DFT results

[r²SCAN] Ir [Fm-3m, cubic], sheared along [11-2] on (111) with all other stress components relaxed to a constant 2 GPa hydrostatic tension, stress and strain in excess of their hydrostatic values: bond length d of the most stretched Ir–Ir pair at a shear strain of 0% = 2.723 angstrom, bond length d of the most stretched Ir–Ir pair at a shear strain of 1.4% = 2.740 angstrom, bond length d of the most stretched Ir–Ir pair at a shear strain of 3.5% = 2.768 angstrom, bond length d of the most stretched Ir–Ir pair at a shear strain of 7% = 2.818 angstrom, bond length d of the most stretched Ir–Ir pair at a shear strain of 10.5% = 2.872 angstrom